Simulation summary

r2SCAN gives C1 Lu2 Te1 (P6₃/mmc) a wavelength of the reflectance dip of 390 nm and a dip reflectivity R_dip of 26 %.
r2SCAN+rVV10 predicts that Bi2 Se2 Te1 (Immm) has a C11 of 67.5 GPa, a C12 of 16.8 GPa, a C13 of 14.6 GPa, a C22 of 125 GPa, a C23 of 17.8 GPa and a C33 of 24.1 GPa.
r2SCAN+rVV10 gives K2 Pa1 S6 U2 (C2/m) a Nv at 300 K of 7.5e+20 cm⁻³, a VB1–VB2 splitting in the spin channel of the VBM of 0.00 eV and a depth of the opposite-spin valence-band top below the VBM of 2.68 eV.
r2SCAN predicts that Ge1 Mg2 Rh4 Ti1 (P4/mmm) has a number of 4p electrons per germanium atom in filled states of 3.0 and a Ge 4p-band center vs. EF (occupied states) of -4.67 eV.
r2SCAN gives potassium pentafluoroantimonate(III) (K₂SbF₅) (P2₁/c) a distance between the nearest antimony and fluorine atoms of 1.97 Å and a distance between the nearest potassium and fluorine atoms of 2.58 Å.
r2SCAN+rVV10 gives Cl3 F1 Si1 (Pnma) a number of 3p electrons per silicon atom in filled states of 1.0, a VBM-referenced center of mass of the occupied Si 3p partial DOS of -3.53 eV, a number of 3p electrons per chlorine atom in filled states of 5.3, a VBM-referenced center of mass of the occupied Cl 3p partial DOS of -1.39 eV, a number of 2p electrons per fluorine atom in filled states of 5.6 and a VBM-referenced center of mass of the occupied F 2p partial DOS of -3.98 eV.
r2SCAN gives CsKTeF6 (P3) a ΔE(VB1–VB2) of 1.60 eV.
r2SCAN predicts that Al4 Ca1 V2 (I4/mmm) has a logarithmic derivative of the magnetic moment with respect to volume of 1.12 and a modulus of hydrostatic compression of 88.5 GPa.